Calculated properties

tetragonal AgCdAlTe3 (space group I-42d), temperature: 300; r²SCAN+rVV10; κ_L,c(300 K) from DFT (r2SCAN) + phonon BTE: 1.38 W/(m·K)
AgZn2InS4 (space group Pmn21), temperature: 300; r²SCAN; κ_L,c(300 K) from DFT (r2SCAN) + phonon BTE: 4.04 W/(m·K)